Calculated properties

BiSbTe$_{3}$ (space group P2/m, #10), lanthanum dopant on a bismuth site, an ordered alloy | r²SCAN+rVV10 | distance from the La atom to its nearest neighbour, Te (charge 0): 3.20 Å | displacement of the La atom from the lattice site (charge 0): 0.06 Å